With r²SCAN+rVV10, we obtain for tetragonal Rb3KS2 in No. 115 a rms displacement along one axis at 298 K (Rb) of 0.158 Å, a rms displacement along one axis at 298 K (K) of 0.166 Å and a rms displacement along one axis at 298 K (S) of 0.147 Å.

With r²SCAN+rVV10, we obtain for Cs4BiSbCl12 in I41/amd a rms displacement along one axis at 298 K (Cs) of 0.168 Å, a rms displacement along one axis at 298 K (Bi) of 0.142 Å, a rms displacement along one axis at 298 K (Sb) of 0.141 Å and a rms displacement along one axis at 298 K (Cl) of 0.174 Å.